compound; system; functional; remark; result
Ga-Zn-O in the amorphous phase (Ga:Zn at. ratio 1:5); "Ga atom (neighbours O at 1.85, 1.86 and 1.88 Å; nearest metal Zn at 2.89 Å; 1.75 Å from the defect) with the most spin in its sphere at an O vacancy holding one H (charge 0; as H on metal; the missing O was bonded to 1 Ga and 3 Zn; nearest metals Ga at 1.7 Å, Zn at 2.1 Å, Zn at 2.1 Å, Zn at 2.5 Å and Ga at 3.2 Å)"; r²SCAN; "not checked against measurements; a learned potential made the glass; this method's Ga and In couplings were 30 to 70% too small in two measured radicals; the isotropic part lacks core polarization; this form is never the stable one in HSE06"; "a_iso for ⁶⁹Ga 2161 MHz; smallest-magnitude principal value of the ⁶⁹Ga hyperfine tensor 2087 MHz; ⁶⁹Ga hyperfine tensor eigenvalue of second-largest magnitude 2089 MHz; largest-magnitude principal component of the gallium-69 hyperfine interaction 2308 MHz"
Ga-Zn-O in the amorphous phase (Ga:Zn at. ratio 5:1); "Ga atom (neighbours O at 1.83, 1.87 and 1.89 Å; nearest metal Ga at 2.63 Å; 1.85 Å from the defect) with the most spin in its sphere at an O vacancy holding one H (charge 0; as H on metal; the missing O was bonded to 3 Ga; nearest metals Ga at 1.7 Å, Ga at 1.9 Å, Ga at 2.1 Å, Ga at 3.4 Å and Ga at 3.5 Å)"; HSE06 on r2SCAN geometries; "not checked against measurements; a learned potential made the glass; it may ionize in a larger cell; this method's Ga and In couplings were 30 to 70% too small in two measured radicals; the isotropic part lacks core polarization; this form is never the stable one in HSE06"; "a_iso for ⁶⁹Ga 1638 MHz; smallest-magnitude principal value of the ⁶⁹Ga hyperfine tensor 1588 MHz; ⁶⁹Ga hyperfine tensor eigenvalue of second-largest magnitude 1590 MHz; largest-magnitude principal component of the gallium-69 hyperfine interaction 1736 MHz"
Ga-Zn-O in the amorphous phase (Ga:Zn at. ratio 1:1); "Ga atom (neighbours O at 1.83, 1.85 and 1.92 Å; nearest metal Zn at 2.64 Å; 2.44 Å from the defect) with the most spin in its sphere at an O vacancy holding one H (charge 0; as H on metal; the missing O was bonded to 2 Ga and 2 Zn; nearest metals Zn at 1.9 Å, Zn at 2.0 Å, Ga at 2.4 Å, Ga at 2.4 Å and Zn at 3.1 Å)"; HSE06 on r2SCAN geometries; "not checked against measurements; a learned potential made the glass; this method's Ga and In couplings were 30 to 70% too small in two measured radicals; the isotropic part lacks core polarization; this form is never the stable one in HSE06"; "a_iso for ⁶⁹Ga 1985 MHz; smallest-magnitude principal value of the ⁶⁹Ga hyperfine tensor 1916 MHz; ⁶⁹Ga hyperfine tensor eigenvalue of second-largest magnitude 1919 MHz; largest-magnitude principal component of the gallium-69 hyperfine interaction 2120 MHz"
Ga2O3 (amorphous); "Ga atom (neighbours O at 1.81, 1.86, 1.93 and 1.98 Å; nearest metal Ga at 2.94 Å; 4.92 Å from the defect) at an O vacancy (charge +1; the missing O was bonded to 3 Ga; nearest metals Ga at 1.8 Å, Ga at 1.8 Å, Ga at 1.9 Å, Ga at 3.4 Å and Ga at 3.5 Å)"; HSE06 on r2SCAN geometries; "not checked against measurements; a learned potential made the glass; this method's Ga and In couplings were 30 to 70% too small in two measured radicals; the isotropic part lacks core polarization; this form is never the stable one in HSE06"; "a_iso for ⁶⁹Ga 35.0 MHz; smallest-magnitude principal value of the ⁶⁹Ga hyperfine tensor 32.9 MHz; ⁶⁹Ga hyperfine tensor eigenvalue of second-largest magnitude 33.1 MHz; largest-magnitude principal component of the gallium-69 hyperfine interaction 39.2 MHz"
amorphous 1:1:2 indium-gallium-zinc oxide; "Ga atom (neighbours O at 1.81, 1.83 and 1.84 Å; nearest metal Ga at 3.16 Å; 1.81 Å from the defect) with the most spin in its sphere at an O vacancy (charge +1; the missing O was bonded to 1 Ga and 3 Zn; nearest metals Ga at 1.8 Å, Zn at 2.1 Å, Zn at 2.2 Å, Zn at 2.2 Å and In at 2.9 Å)"; LAK on r2SCAN geometries; "not checked against measurements; a learned potential made the glass; it may ionize in a larger cell; the isotropic part lacks core polarization; this form is never the stable one in HSE06"; "a_iso for ⁶⁹Ga 959 MHz; smallest-magnitude principal value of the ⁶⁹Ga hyperfine tensor 909 MHz; ⁶⁹Ga hyperfine tensor eigenvalue of second-largest magnitude 913 MHz; largest-magnitude principal component of the gallium-69 hyperfine interaction 1054 MHz"
amorphous 1:3:2 indium-gallium-zinc oxide; "Ga atom (neighbours O at 1.80, 1.81, 1.89 and 1.89 Å; nearest metal Ga at 3.09 Å; 2.49 Å from the defect) at interstitial H (charge 0; as H on metal; nearest metals Zn at 1.9 Å, Zn at 2.5 Å, Ga at 2.5 Å, Zn at 2.7 Å and Ga at 3.0 Å)"; LAK on r2SCAN geometries; "a learned potential made the glass; the structure isn't a minimum in HSE06; the isotropic part lacks core polarization; this form is never the stable one in HSE06"; "a_iso for ⁶⁹Ga -49.3 MHz; smallest-magnitude principal value of the ⁶⁹Ga hyperfine tensor -48.1 MHz; ⁶⁹Ga hyperfine tensor eigenvalue of second-largest magnitude -49.2 MHz; largest-magnitude principal component of the gallium-69 hyperfine interaction -50.7 MHz"
Ga-Zn-O in the amorphous phase (Ga:Zn at. ratio 2:1); "Ga atom (neighbours O at 1.83, 1.85 and 1.89 Å; H at 2.00 Å; nearest metal Ga at 3.06 Å; 1.64 Å from the defect) at an O vacancy holding one H (charge 0; as H on metal; the missing O was bonded to 3 Ga; nearest metals Ga at 1.6 Å, Ga at 2.1 Å, Ga at 2.1 Å, Zn at 3.4 Å and Ga at 3.5 Å)"; HSE06 on r2SCAN geometries; "not checked against measurements; a learned potential made the glass; this method's Ga and In couplings were 30 to 70% too small in two measured radicals; the isotropic part lacks core polarization; this form is never the stable one in HSE06"; "a_iso for ⁶⁹Ga 1081 MHz; smallest-magnitude principal value of the ⁶⁹Ga hyperfine tensor 1037 MHz; ⁶⁹Ga hyperfine tensor eigenvalue of second-largest magnitude 1040 MHz; largest-magnitude principal component of the gallium-69 hyperfine interaction 1166 MHz"
amorphous In-Ga oxide (In:Ga = 1:2); "Ga atom (neighbours O at 1.89, 1.95, 1.98, 2.03 and 2.05 Å; nearest metal Ga at 3.02 Å; 1.79 Å from the defect) at an O vacancy (charge +1; the missing O was bonded to 1 In and 3 Ga; nearest metals Ga at 1.8 Å, Ga at 1.8 Å, Ga at 2.3 Å, In at 2.8 Å and Ga at 3.1 Å)"; r²SCAN; "not checked against measurements; a learned potential made the glass; this method's Ga and In couplings were 30 to 70% too small in two measured radicals; the isotropic part lacks core polarization; this form is never the stable one in HSE06"; "a_iso for ⁶⁹Ga 344 MHz; smallest-magnitude principal value of the ⁶⁹Ga hyperfine tensor 326 MHz; ⁶⁹Ga hyperfine tensor eigenvalue of second-largest magnitude 327 MHz; largest-magnitude principal component of the gallium-69 hyperfine interaction 380 MHz"
amorphous In-Ga-Zn oxide (In:Ga:Zn = 2:1:1); metal with the most spin at an O vacancy (charge +1); HSE06 on r2SCAN geometries; "not checked against measurements; a learned potential made the glass; this method's Ga and In couplings were 30 to 70% too small in two measured radicals; the isotropic part lacks core polarization; such forms are almost never the stable ones; some sites may ionize in a larger cell"; "isotropic ⁶⁹Ga hyperfine coupling (mean over 5 sites where that is Ga) 1679 MHz; isotropic ⁶⁹Ga hyperfine coupling (lowest of 5 sites where that is Ga) 613 MHz; isotropic ⁶⁹Ga hyperfine coupling (highest of 5 sites where that is Ga) 2304 MHz; scatter (1σ) of the isotropic ⁶⁹Ga hyperfine coupling (over 5 sites where that is Ga) 633 MHz"
amorphous 3:2:1 indium-gallium-zinc oxide; metal with the most spin at an O vacancy (charge +1); HSE06 on r2SCAN geometries; "not checked against measurements; a learned potential made the glass; this method's Ga and In couplings were 30 to 70% too small in two measured radicals; the isotropic part lacks core polarization; such forms are almost never the stable ones; some sites may ionize in a larger cell"; "isotropic ⁶⁹Ga hyperfine coupling (mean over 9 sites where that is Ga) 1733 MHz; isotropic ⁶⁹Ga hyperfine coupling (lowest of 9 sites where that is Ga) 770 MHz; isotropic ⁶⁹Ga hyperfine coupling (highest of 9 sites where that is Ga) 3248 MHz; scatter (1σ) of the isotropic ⁶⁹Ga hyperfine coupling (over 9 sites where that is Ga) 801 MHz"
a-InGaZnO4 model prepared by cooling at 3 K/ps; "Ga atom (neighbours O at 1.84, 1.85, 1.85 and 1.88 Å; nearest metal Zn at 2.92 Å; 2.62 Å from the defect) at interstitial H (charge 0; as H on metal; nearest metals Zn at 1.7 Å, Ga at 2.1 Å, Ga at 2.6 Å, In at 2.9 Å and In at 3.3 Å)"; LAK on r2SCAN geometries; "a learned potential made the glass; the structure isn't a minimum in HSE06; the isotropic part lacks core polarization; this form is never the stable one in HSE06"; "a_iso for ⁶⁹Ga -36.8 MHz; smallest-magnitude principal value of the ⁶⁹Ga hyperfine tensor -35.8 MHz; ⁶⁹Ga hyperfine tensor eigenvalue of second-largest magnitude -37.1 MHz; largest-magnitude principal component of the gallium-69 hyperfine interaction -37.5 MHz"
amorphous 1:4:1 indium-gallium-zinc oxide; "Ga atom (neighbours O at 1.89, 1.90 and 1.90 Å; H at 1.88 Å; nearest metal Zn at 3.00 Å; 1.66 Å from the defect) with the most spin in its sphere at an O vacancy holding one H (charge 0; as H on metal; the missing O was bonded to 2 Ga and 1 Zn; nearest metals Ga at 1.7 Å, Ga at 2.0 Å, Zn at 2.2 Å, Ga at 3.3 Å and Ga at 3.3 Å)"; r²SCAN; "not checked against measurements; a learned potential made the glass; it may ionize in a larger cell; this method's Ga and In couplings were 30 to 70% too small in two measured radicals; the isotropic part lacks core polarization; this form is never the stable one in HSE06"; "a_iso for ⁶⁹Ga 2498 MHz; smallest-magnitude principal value of the ⁶⁹Ga hyperfine tensor 2451 MHz; ⁶⁹Ga hyperfine tensor eigenvalue of second-largest magnitude 2457 MHz; largest-magnitude principal component of the gallium-69 hyperfine interaction 2586 MHz"